compound	space group	system	functional	result
ScB7N8	Cm	-	SevenNet-0+D3(BJ) (machine-learned potential)	volume 9.3 Å³ per atom
ZrCl3	P6_3/mcm	(0001) biaxial strain, ε_∥ = +1.6%, ε_⊥ = 0	DFT-LDA	strain energy 1.453 meV atom⁻¹; average of the two in-plane principal stresses (tension taken as positive) 0.590 GPa
MoWSe4	P-6m2	-	r²SCAN+rVV10	crystal density 7.951 g/cm^3; average nearest-neighbor distance 2.532 Å; lattice parameter a 3.307 Å; c-axis length 13.13 Å; mean distance between the selenium site and the 3 closest atoms 2.532 Å
LiNiLa	P-62m	under uniaxial strain of -3.6% in the [0001] direction, other dimensions fixed	DFT (PBE)	average nearest-neighbor distance 2.766 Å; d_min(La–first shell) 2.947 Å; largest La–ligand distance in the first coordination shell 3.284 Å